DFT results

crystal, symmetry, system, functional, remark, result
LaNiSb, P63/mmc, +1.2% biaxial strain in the (10-10) plane, PET-OMat-S (machine-learned potential), -, "energy relative to the unstrained cell 2.432 meV/atom; mean in-plane stress, positive in tension 1.273 GPa"
AuPd4, #166, -, PET-OMat-S (machine-learned potential), -, energy of formation -0.02 eV/atom
Ba2HfO4, #139, pressure: 15 GPa, revPBE0, -, theoretical band gap 5.60 eV
C6H2Br2N2O, #19, pressure: 1 GPa, rVV10, doubtful: two programs disagree under rVV10, hole mass (harmonic mean over directions) 6.848 m_e